Relaxed structures from a DFT study of interstitial O near the interface of amorphous HfO2 on amorphous InGa3Zn2O8

They can include metastable forms and reference structures, such as a clean host or a free molecule. Learned potentials proposed many of the starting structures, and made any amorphous part.

A periodic cell (Ga30Hf40In10O161Zn20), relaxed in HSE06:
261
Lattice="11 0 0 0 11 0 0 0 25.96" pbc="T T T"
O 6.271 8.392 0.012
Ga 0.871 4.838 0.189
O 0.608 1.331 0.373
O 4.322 0.036 0.644
Ga 1.805 9.368 0.557
O 4.713 4.805 0.815
O 0.545 8.04 0.787
O 3.458 8.527 0.919
Zn 4.803 1.94 0.992
O 10.276 5.834 0.954
O 4.454 6.196 0.994
In 9.725 2.418 1.088
O 7.709 9.936 1.33
Zn 7.281 0.82 1.696
O 1.844 5.499 1.685
O 7.171 5.83 1.783
Zn 7.066 7.925 1.773
In 9.78 9.817 1.831
O 0.998 10.376 1.934
Ga 1.406 1.302 2.112
Ga 4.476 9.793 2.07
O 3.158 2.039 2.172
O 6.299 2.507 2.21
Ga 0.511 6.762 2.234
O 9.055 7.789 2.345
O 0.572 3.009 2.364
O 9.329 0.861 2.501
Zn 5.854 4.43 2.483
Ga 8.909 5.613 2.542
O 8.929 3.725 2.562
Zn 2.661 3.87 2.669
In 3.418 6.845 2.739
O 5.752 0.011 2.999
O 5.211 8.128 2.962
O 1.643 7.89 3.164
O 3.295 10.194 3.433
O 4.212 4.897 3.496
O 10.612 5.786 3.551
Zn 4.045 1.014 3.682
Zn 7.718 2.755 3.706
Ga 1.476 9.698 3.743
Ga 0.144 4.037 3.855
O 10.326 9.661 3.99
O 1.179 0.773 4.082
O 8.211 6.088 4.315
Ga 6.776 10.691 4.45
In 10.11 0.79 4.521
In 9.145 7.948 4.488
O 1.861 4.134 4.581
O 7.225 8.953 4.716
Ga 5.618 7.99 4.752
O 8.034 1.016 4.951
O 10.198 2.967 5.03
O 6.569 3.649 4.959
O 3.262 6.791 4.97
Ga 3.367 4.971 5.228
O 3.735 1.93 5.29
Ga 7.208 5.23 5.537
O 1.625 9.341 5.605
O 5.875 6.474 5.694
O 5.906 0.214 5.981
In 1.934 1.267 6.013
Zn 5.115 2.925 6.126
Ga 2.735 8.032 6.15
O 4.573 8.694 6.295
O 9.767 7.893 6.463
O 10.81 0.335 6.569
Zn 0.029 9.331 6.71
Ga 7.456 1.079 6.792
Ga 10.456 3.398 6.796
O 4.09 4.501 6.867
Ga 4.742 10.376 7.096
O 1.066 2.647 7.308
O 10.533 5.137 7.313
O 7.931 5.191 7.254
O 3.039 0.011 7.397
Zn 5.634 7.208 7.42
O 6.34 2.338 7.543
O 9.102 2.327 7.585
Ga 9.12 6.612 7.614
O 2.03 7.465 7.749
O 8.323 10.752 7.794
Ga 9.925 0.647 8.211
O 7.396 7.645 8.21
Zn 0.913 5.916 8.294
O 5.785 10.4 8.59
In 7.698 3.613 8.671
O 0.409 9.826 8.681
Ga 4.205 4.657 8.79
Ga 7.444 9.406 8.848
O 4.539 6.654 8.899
Ga 2.211 10.342 8.907
Zn 1.774 2.652 9.027
Zn 5.468 1.545 9.166
O 3.774 2.863 9.171
O 10.192 6.902 9.214
Ga 2.848 7.393 9.47
O 6.015 4.634 9.566
O 2.37 5.463 9.603
O 3.461 9.18 9.597
O 1.958 0.781 9.979
O 9.903 0.994 10.04
Ga 10.723 8.698 10.021
O 7.178 2.054 10.071
O 8.943 9.318 10.123
In 6.314 6.639 10.2
O 8.858 4.166 10.438
O 6.422 8.831 10.472
O 1.334 7.832 10.611
Ga 9.55 5.871 10.678
Ga 4.87 9.889 10.684
O 4.843 0.706 10.768
O 1.102 3.152 10.752
Ga 8.302 0.941 11.009
Zn 0.486 0.453 11.139
In 3.327 1.99 11.211
O 8.138 6.858 11.165
Ga 1.831 4.798 11.409
Zn 7.232 3.479 11.549
O 3.525 4.015 11.694
O 10.968 5.332 11.691
Ga 7.948 8.81 11.675
O 5.078 6.675 11.873
O 0.087 9.604 11.852
In 10.274 3.149 12.031
O 7.692 10.688 12.201
O 4.537 9.383 12.397
O 8.355 2.108 12.491
Ga 4.713 5.059 12.53
Ga 1.131 8.036 12.499
O 10.983 1.296 12.819
O 2.105 6.321 12.824
O 2.809 0.948 12.922
O 6.213 4.114 12.965
Zn 5.696 8.057 13.198
O 1.274 3.724 13.328
O 10.591 7.411 13.411
O 7.601 8.242 13.361
Zn 10.385 10.42 13.467
Zn 3.451 10.222 13.63
O 9.706 4.201 13.806
Hf 0.248 5.524 13.871
Hf 7.413 0.796 14.088
Hf 1.558 1.946 14.098
O 2.107 8.617 14.055
O 4.298 5.241 14.375
Zn 8.916 7.462 14.534
O 5.73 2.02 14.706
Hf 3.176 6.922 14.711
O 8.927 10.681 14.727
Hf 5.742 4.013 15.037
O 4.916 7.937 14.971
O 0.533 10.795 15.061
O 8.471 2.128 15.331
O 6.126 10.611 15.269
O 1.655 5.677 15.365
O 3.023 2.44 15.491
O 3.3 10.575 15.527
O 7.329 5.051 15.584
O 10.074 5.944 15.612
O 0.393 2.2 15.749
Hf 9.137 4.082 15.804
Hf 9.941 0.846 16.107
Hf 4.597 0.984 16.107
O 7.949 7.889 16.16
Hf 1.568 9.451 16.15
Hf 6.159 8.853 16.437
O 2.698 7.671 16.598
O 10.991 8.106 16.712
O 5.411 3.94 17.022
Hf 1.823 2.987 17.146
O 10.953 4.114 17.057
Hf 0.676 6.198 17.084
O 5.475 7.172 17.546
O 10.096 10.378 17.5
O 5.934 1.183 17.608
O 8.438 4.269 17.71
Hf 9.129 8.485 17.749
Hf 6.846 5.615 17.802
O 9.518 1.829 17.88
O 3.491 1.867 17.872
O 4.939 9.689 17.936
O 7.48 9.684 17.909
O 2.158 10.076 17.886
O 2.17 4.827 18.008
Hf 3.671 8.074 18.436
O 1.044 1.761 18.534
O 8.23 6.837 18.682
Hf 5.274 2.829 18.784
Hf 10.048 3.644 18.899
O 10.745 5.756 18.911
O 1.648 7.501 18.989
Hf 6.396 10.924 19.219
Hf 10.055 0.411 19.252
Hf 2.649 0.493 19.302
O 6.083 4.751 19.422
O 10.12 8.416 19.553
O 3.831 6.455 19.677
O 6.906 2.082 19.779
Hf 1.771 5.611 19.923
O 4.611 0.925 19.976
O 3.24 9.408 20.092
O 8.351 10.787 20.123
O 0.76 10.762 20.152
O 0.721 3.888 20.309
O 8.85 4.516 20.265
O 4.162 3.444 20.38
O 9.86 2.073 20.45
Hf 9.448 6.49 20.452
Hf 0.953 8.753 20.518
O 6.13 9.737 20.942
O 2.335 1.6 21.106
Hf 4.736 5.314 21.164
Hf 7.585 3.256 21.271
O 0.403 6.771 21.273
O 8.028 7.66 21.331
Hf 0.538 2.295 21.535
O 2.65 5.578 21.748
Hf 8.093 9.604 21.81
Hf 4.199 1.988 21.939
Hf 4.349 9.049 21.858
O 10.258 9.456 21.928
O 6.62 4.9 21.991
O 5.266 7.168 22.058
O 2.27 8.414 22.147
O 6.222 2.111 22.454
O 9.118 5.716 22.479
O 4.199 10.968 22.503
O 4.25 3.929 22.819
O 8.677 2.822 22.918
Hf 7.227 6.652 22.974
O 0.426 3.468 23.129
Hf 1.624 6.74 23.083
O 0.403 0.921 23.217
O 7.223 8.667 23.509
O 8.663 10.737 23.485
Hf 10.653 10.133 23.736
Hf 9.607 4.379 23.898
O 3.122 1.731 23.977
O 0.312 8.184 23.957
O 4.237 8.973 23.993
Hf 7.106 2.128 24.358
O 3.099 6.317 24.434
O 0.296 5.778 24.514
O 6.086 0.248 24.63
O 5.725 5.937 24.558
Hf 3.919 10.914 24.552
Hf 1.229 2.175 24.652
Hf 4.13 4.386 24.706
O 8.458 6.483 24.769
O 1.923 10.315 24.963
O 7.982 3.871 25.06
Hf 7.5 9.929 25.158
O 5.392 2.845 25.268
Hf 4.593 7.522 25.303
O 2.291 3.814 25.417
Hf 10.175 7.336 25.391
O 10.645 3.499 25.536
O 9.599 9.388 25.502
O 8.212 1.238 25.876
Zn 7.132 5.379 25.883

A periodic cell (Ga30Hf40In10O161Zn20, charge -1, net moment 1 μB), relaxed in HSE06:
261
Lattice="11 0 0 0 11 0 0 0 25.96" pbc="T T T"
O 6.26 8.428 -0.002
Ga 0.833 4.835 0.159
O 0.622 1.343 0.377
O 4.356 0.074 0.646
Ga 1.762 9.408 0.556
O 10.256 5.853 0.923
O 4.499 6.158 0.917
O 0.434 8.136 0.856
O 3.414 8.587 0.906
Zn 4.79 2.012 0.975
O 4.232 4.076 0.99
In 9.731 2.417 1.084
O 7.716 9.954 1.31
O 1.81 5.548 1.618
Zn 7.28 0.832 1.681
O 7.18 5.811 1.713
Zn 7.032 7.932 1.763
In 9.777 9.789 1.835
O 1.011 10.401 1.964
Ga 1.398 1.316 2.137
Ga 4.473 9.828 2.076
O 3.145 1.961 2.242
O 6.326 2.524 2.166
Zn 5.757 4.521 2.22
Ga 0.499 6.773 2.234
O 0.583 3.032 2.338
O 8.981 7.773 2.36
O 9.357 0.845 2.476
O 8.915 3.717 2.543
Zn 2.798 3.903 2.544
Ga 8.897 5.598 2.541
In 3.437 6.851 2.584
O 5.222 8.139 2.906
O 5.753 0.026 3.016
O 1.667 7.867 3.162
O 4.313 4.997 3.497
O 10.603 5.781 3.528
O 3.317 10.156 3.485
Zn 7.615 2.822 3.648
Zn 4.04 0.999 3.723
Ga 1.489 9.68 3.739
Ga 0.23 4.061 3.838
O 10.289 9.637 3.995
O 1.161 0.758 4.107
O 8.197 6.043 4.312
In 10.091 0.796 4.495
O 1.953 4.256 4.491
In 9.05 7.952 4.493
Ga 6.754 10.652 4.47
Ga 5.47 7.915 4.733
O 7.122 8.899 4.744
O 8.033 0.974 4.949
O 3.423 6.925 4.93
O 10.285 2.974 5.012
O 6.625 3.564 5.097
Ga 3.455 5.071 5.176
O 3.714 1.9 5.34
Ga 7.203 5.202 5.553
O 1.601 9.336 5.608
O 5.895 6.461 5.731
O 5.897 0.228 5.997
In 1.904 1.238 6.028
Zn 5.074 2.922 6.162
Ga 2.749 8.067 6.156
O 4.573 8.711 6.358
O 9.731 7.898 6.457
O 10.789 0.333 6.577
Zn 10.992 9.335 6.689
Ga 7.447 1.113 6.766
Ga 10.458 3.409 6.777
O 4.071 4.536 6.853
Ga 4.743 10.399 7.118
O 1.053 2.643 7.317
O 10.542 5.146 7.3
O 7.938 5.198 7.277
O 3.027 0.002 7.411
Zn 5.651 7.25 7.428
O 6.321 2.332 7.58
O 9.092 2.347 7.565
Ga 9.122 6.614 7.617
O 2.047 7.445 7.736
O 8.295 10.781 7.809
Ga 9.901 0.672 8.2
O 7.402 7.656 8.238
Zn 0.93 5.905 8.277
O 5.767 10.398 8.63
In 7.691 3.616 8.674
O 0.414 9.799 8.676
Ga 4.212 4.672 8.774
O 4.548 6.663 8.905
Ga 7.445 9.421 8.858
Ga 2.201 10.332 8.915
Zn 1.782 2.657 9.021
Zn 5.471 1.551 9.19
O 3.773 2.88 9.169
O 10.197 6.896 9.214
Ga 2.854 7.391 9.465
O 6.015 4.639 9.572
O 2.374 5.465 9.603
O 3.452 9.178 9.616
O 1.954 0.78 9.978
O 9.903 1.001 10.032
Ga 10.725 8.685 10.014
O 7.183 2.063 10.09
O 8.951 9.321 10.129
In 6.323 6.644 10.198
O 8.868 4.162 10.443
O 6.43 8.832 10.486
O 1.335 7.819 10.612
Ga 9.558 5.867 10.678
Ga 4.877 9.898 10.675
O 4.837 0.719 10.787
O 1.122 3.151 10.758
Ga 8.308 0.945 11.013
Zn 0.48 0.443 11.129
In 3.312 1.998 11.213
O 8.149 6.854 11.171
Ga 1.843 4.806 11.405
Zn 7.246 3.482 11.562
O 3.53 4.017 11.709
O 10.976 5.327 11.694
Ga 7.957 8.809 11.676
O 5.092 6.67 11.879
O 0.094 9.597 11.853
In 10.285 3.148 12.035
O 7.695 10.689 12.201
O 4.548 9.387 12.393
O 8.367 2.105 12.499
Ga 4.727 5.055 12.538
Ga 1.137 8.029 12.497
O 10.987 1.289 12.81
O 2.112 6.313 12.825
O 2.811 0.941 12.922
O 6.226 4.113 12.979
Zn 5.704 8.062 13.194
O 1.272 3.712 13.337
O 10.599 7.403 13.413
O 7.611 8.243 13.361
Zn 10.396 10.414 13.466
Zn 3.454 10.215 13.625
O 9.707 4.2 13.809
Hf 0.256 5.516 13.876
Hf 7.415 0.789 14.088
Hf 1.557 1.93 14.102
O 2.115 8.609 14.051
O 4.307 5.236 14.384
Zn 8.925 7.455 14.532
O 5.731 2.017 14.708
Hf 3.183 6.918 14.715
O 8.935 10.676 14.717
O 4.926 7.927 14.969
Hf 5.749 4.008 15.051
O 0.552 10.802 15.054
O 8.469 2.122 15.328
O 6.132 10.601 15.264
O 1.664 5.674 15.368
O 3.021 2.427 15.492
O 3.307 10.561 15.524
O 7.339 5.037 15.597
O 10.082 5.934 15.616
O 0.385 2.208 15.743
Hf 9.149 4.07 15.812
Hf 9.946 0.843 16.099
Hf 4.599 0.974 16.103
O 7.96 7.888 16.15
Hf 1.574 9.448 16.158
Hf 6.163 8.841 16.438
O 2.713 7.671 16.601
O 0.001 8.097 16.707
O 5.413 3.939 17.038
Hf 1.826 2.982 17.147
O 10.964 4.112 17.062
Hf 0.686 6.192 17.09
O 10.105 10.367 17.479
O 5.932 1.173 17.594
O 5.489 7.151 17.554
O 8.451 4.259 17.717
Hf 9.131 8.476 17.743
Hf 6.852 5.585 17.828
O 9.528 1.822 17.862
O 3.494 1.867 17.872
O 4.938 9.669 17.925
O 7.484 9.673 17.901
O 2.147 10.086 17.887
O 2.18 4.822 18.006
O 1.053 1.75 18.526
Hf 3.688 8.047 18.45
O 8.238 6.829 18.679
Hf 5.268 2.806 18.799
Hf 10.064 3.637 18.906
O 10.754 5.755 18.913
O 1.663 7.495 18.988
Hf 10.069 0.399 19.234
Hf 6.404 10.923 19.218
Hf 2.674 0.486 19.309
O 6.138 4.694 19.454
O 10.131 8.421 19.541
O 6.924 2.062 19.743
O 3.84 6.419 19.687
Hf 1.772 5.606 19.929
O 4.626 0.916 19.954
O 3.252 9.403 20.086
O 8.364 10.782 20.105
O 0.768 10.769 20.167
O 0.741 3.873 20.294
O 8.88 4.52 20.28
O 9.89 2.058 20.409
O 4.198 3.437 20.431
Hf 9.453 6.501 20.46
Hf 0.961 8.753 20.52
O 6.131 9.742 20.927
O 2.368 1.595 21.098
Hf 7.529 3.295 21.224
Hf 4.701 5.307 21.24
O 0.406 6.773 21.268
O 8.025 7.671 21.317
Hf 0.557 2.253 21.506
O 2.636 5.571 21.758
Hf 8.092 9.617 21.801
Hf 4.353 9.063 21.881
O 10.267 9.43 21.931
Hf 4.194 2.017 22.016
O 6.6 4.921 22.013
O 5.253 7.178 22.064
O 2.274 8.416 22.134
O 6.222 2.115 22.403
O 9.106 5.754 22.494
O 4.214 10.977 22.515
O 8.68 2.822 22.819
O 4.213 3.937 22.908
Hf 7.214 6.686 22.974
O 0.433 3.444 23.08
Hf 1.632 6.749 23.101
O 0.405 0.917 23.191
O 7.173 8.713 23.466
O 8.67 10.756 23.456
Hf 10.663 10.135 23.731
Hf 9.654 4.334 23.805
O 3.127 1.705 23.996
O 0.361 8.204 23.988
O 4.215 8.969 24.004
Hf 7.141 2.129 24.308
O 3.099 6.35 24.422
O 0.259 5.787 24.474
O 6.098 0.254 24.601
Hf 1.236 2.163 24.646
O 5.739 5.928 24.561
Hf 3.936 10.898 24.574
Hf 4.147 4.431 24.838
O 8.409 6.658 24.767
O 8.024 3.915 24.958
O 1.898 10.344 24.959
Hf 7.503 9.94 25.141
O 5.482 2.857 25.16
O 2.213 3.856 25.288
Hf 4.594 7.507 25.349
Hf 10.169 7.348 25.379
O 10.623 3.488 25.501
O 9.593 9.409 25.461
Zn 7.229 5.426 25.812
O 8.227 1.263 25.851

A periodic cell (Ga30Hf40In10O161Zn20, charge -1, net moment 1 μB), relaxed in HSE06:
261
Lattice="11 0 0 0 11 0 0 0 25.96" pbc="T T T"
O 6.226 8.533 0.036
Ga 0.85 4.896 0.097
O 0.713 1.389 0.417
Ga 1.761 9.423 0.54
O 4.466 3.442 0.669
O 4.462 6.003 0.704
O 4.262 10.949 0.7
O 10.269 5.878 0.882
O 0.37 8.192 0.881
O 3.357 8.502 0.909
In 9.814 2.463 1.07
O 7.751 10.015 1.314
Zn 4.769 1.683 1.366
O 1.789 5.49 1.621
O 7.132 5.729 1.622
Zn 7.435 0.88 1.663
Zn 6.994 7.873 1.721
In 9.791 9.759 1.821
Zn 5.628 4.463 1.966
O 1.038 10.372 1.988
Ga 4.434 9.713 2.123
Ga 1.367 1.254 2.213
O 6.417 2.441 2.188
Ga 0.475 6.745 2.22
O 8.886 7.721 2.329
O 0.607 3.013 2.424
In 3.426 6.744 2.414
O 9.46 0.85 2.455
O 3.096 1.883 2.46
Ga 8.835 5.61 2.495
O 8.98 3.73 2.561
Zn 2.606 3.778 2.704
O 5.196 8.022 2.852
O 5.652 10.964 3.037
O 1.677 7.786 3.134
O 4.194 4.873 3.352
O 10.541 5.805 3.519
Zn 7.622 2.874 3.647
O 3.296 10.004 3.567
Ga 1.451 9.571 3.75
Zn 3.948 0.816 3.916
Ga 0.098 4.07 3.868
O 10.252 9.561 3.959
O 1.126 0.676 4.164
O 8.131 5.992 4.279
In 10.057 0.735 4.505
In 8.985 7.901 4.476
Ga 6.706 10.594 4.452
O 1.837 4.284 4.576
Ga 5.387 7.827 4.703
O 7.045 8.833 4.711
O 8.008 0.88 4.947
O 3.458 6.884 4.884
O 10.206 2.941 5.033
O 6.612 3.505 5.123
Ga 3.418 5.037 5.136
O 3.64 1.874 5.426
Ga 7.177 5.156 5.555
O 1.53 9.212 5.607
O 5.87 6.404 5.729
O 5.845 0.182 5.983
In 1.829 1.188 6.085
Ga 2.731 7.99 6.139
Zn 5.039 2.892 6.18
O 9.663 7.861 6.447
O 4.538 8.653 6.36
O 10.747 0.271 6.589
Zn 10.954 9.264 6.717
Ga 7.401 1.059 6.751
Ga 10.404 3.38 6.794
O 4.043 4.517 6.826
Ga 4.705 10.341 7.118
O 10.511 5.117 7.301
O 7.917 5.156 7.275
O 0.976 2.592 7.356
Zn 5.629 7.213 7.416
O 2.978 10.919 7.404
O 6.289 2.28 7.582
O 9.046 2.304 7.567
Ga 9.092 6.576 7.621
O 2.036 7.379 7.728
O 8.254 10.742 7.814
Ga 9.857 0.64 8.201
Zn 0.906 5.859 8.28
O 7.37 7.612 8.253
O 5.731 10.351 8.627
In 7.659 3.575 8.672
O 0.394 9.745 8.68
Ga 4.192 4.645 8.76
O 4.528 6.624 8.901
Ga 7.418 9.383 8.866
Ga 2.174 10.28 8.928
Zn 1.761 2.634 9.03
Zn 5.448 1.507 9.188
O 3.75 2.855 9.156
O 10.174 6.864 9.213
Ga 2.832 7.347 9.463
O 5.996 4.607 9.565
O 2.351 5.427 9.608
O 3.429 9.131 9.627
O 1.937 0.745 9.97
O 9.878 0.969 10.029
Ga 10.703 8.648 10.024
O 7.155 2.034 10.099
O 8.934 9.287 10.134
In 6.309 6.615 10.193
O 8.854 4.133 10.437
O 6.417 8.809 10.496
O 1.312 7.785 10.615
Ga 9.54 5.839 10.681
Ga 4.854 9.863 10.675
O 4.808 0.685 10.782
O 1.118 3.115 10.772
Ga 8.291 0.925 11.02
Zn 0.461 0.427 11.123
In 3.291 1.975 11.209
O 8.13 6.825 11.178
Ga 1.835 4.772 11.418
Zn 7.228 3.467 11.553
O 3.531 3.993 11.709
O 10.965 5.3 11.691
Ga 7.946 8.785 11.686
O 5.077 6.653 11.873
O 0.087 9.583 11.859
In 10.268 3.14 12.044
O 7.692 10.669 12.212
O 4.534 9.362 12.395
O 8.349 2.095 12.501
Ga 4.715 5.041 12.543
Ga 1.131 8.015 12.498
O 10.966 1.279 12.8
O 2.113 6.3 12.827
O 2.791 0.924 12.919
O 6.235 4.125 12.974
Zn 5.698 8.039 13.189
O 1.273 3.7 13.329
O 10.592 7.383 13.405
O 7.605 8.22 13.373
Zn 10.395 10.409 13.469
Zn 3.449 10.208 13.62
O 9.71 4.196 13.82
Hf 0.265 5.505 13.876
Hf 7.415 0.793 14.091
Hf 1.536 1.908 14.102
O 2.105 8.605 14.052
O 4.325 5.238 14.393
Zn 8.921 7.417 14.536
O 5.726 2.034 14.711
Hf 3.189 6.923 14.716
O 8.944 10.684 14.722
Hf 5.794 4.027 15.048
O 4.934 7.926 14.972
O 0.58 10.857 15.048
O 6.131 10.611 15.249
O 8.452 2.127 15.335
O 1.681 5.67 15.369
O 2.994 2.4 15.487
O 3.318 10.554 15.518
O 7.391 5.041 15.598
O 10.107 5.93 15.62
O 0.331 2.282 15.715
Hf 9.198 4.049 15.835
Hf 9.949 0.867 16.093
Hf 4.603 0.98 16.099
O 7.975 7.882 16.16
Hf 1.584 9.476 16.163
Hf 6.181 8.856 16.425
O 2.72 7.69 16.6
O 0.011 8.117 16.694
O 5.438 3.999 17.035
Hf 1.838 3.018 17.134
O 10.996 4.145 17.091
Hf 0.706 6.218 17.084
O 10.149 10.396 17.467
O 5.959 1.22 17.565
O 5.517 7.185 17.562
O 8.494 4.298 17.733
Hf 9.152 8.514 17.735
Hf 6.897 5.617 17.816
O 3.522 1.916 17.863
O 9.553 1.86 17.855
O 4.955 9.709 17.891
O 7.51 9.716 17.867
O 2.159 10.125 17.886
O 2.209 4.855 17.999
Hf 3.72 8.075 18.442
O 1.084 1.779 18.507
O 8.27 6.874 18.69
Hf 5.297 2.848 18.782
Hf 10.103 3.676 18.93
O 10.787 5.804 18.921
O 1.696 7.546 18.985
Hf 10.109 0.435 19.224
Hf 6.437 10.977 19.189
Hf 2.72 0.53 19.302
O 6.23 4.703 19.452
O 10.164 8.491 19.53
O 6.955 2.105 19.721
O 3.862 6.431 19.661
O 4.667 0.957 19.921
Hf 1.796 5.652 19.916
O 3.29 9.449 20.069
O 8.391 10.835 20.075
O 0.811 10.835 20.185
O 0.79 3.906 20.292
O 8.941 4.573 20.314
O 9.956 2.087 20.394
O 4.276 3.489 20.445
Hf 9.475 6.574 20.465
Hf 0.998 8.813 20.497
O 6.154 9.821 20.907
O 2.439 1.64 21.096
Hf 7.503 3.395 21.177
Hf 4.702 5.38 21.271
O 0.424 6.852 21.258
O 8.063 7.771 21.314
Hf 0.621 2.267 21.495
O 2.646 5.657 21.745
Hf 8.097 9.716 21.796
Hf 4.383 9.147 21.874
O 10.26 9.527 21.935
Hf 4.245 2.105 22.049
O 6.618 5.016 22.007
O 5.27 7.273 22.006
O 2.287 8.515 22.126
O 6.269 2.183 22.407
O 4.269 0.058 22.535
O 9.132 5.852 22.516
O 8.722 2.892 22.746
O 4.209 4.031 22.906
Hf 7.227 6.786 22.968
O 0.537 3.479 23.056
Hf 1.647 6.849 23.082
O 0.454 0.976 23.214
O 7.145 8.831 23.454
O 8.65 10.877 23.46
Hf 9.768 4.37 23.716
Hf 10.661 10.21 23.732
O 3.226 1.784 24.047
O 0.367 8.283 23.992
O 4.241 9.033 23.994
Hf 7.302 2.206 24.266
O 0.269 5.854 24.437
O 3.103 6.448 24.374
O 5.792 6.082 24.461
Hf 3.972 10.947 24.59
O 6.105 0.412 24.722
Hf 1.317 2.204 24.674
O 8.368 6.818 24.786
O 8.237 3.972 24.941
Hf 4.172 4.54 24.871
O 5.782 3.287 24.996
O 1.92 10.392 24.964
Hf 7.5 10.012 25.151
O 2.251 3.94 25.285
Hf 4.611 7.548 25.336
Hf 10.156 7.401 25.354
O 9.581 9.471 25.435
O 10.711 3.502 25.463
Zn 7.238 5.411 25.695
O 8.342 1.339 25.83
